The band of the O-H stretch of hydrogen-bonded OH bonded to Si (2 modes per cell) at the reacting site before the step O-H* + O-MoOCl3* → (O)2MoOCl2* + HCl (earlier: MoOCl4 binds at O-H and loses Cl as HCl) on amorphous SiO2 with a surface OH density of 4.1 nm⁻² (1.5 nm² supercell) was studied in rev-vdW-DF2 (remark: not checked against measurements; one small patch, and a learned potential made the glass), where its infrared intensity (per cell, field normal to the surface) equals 150 km/mol.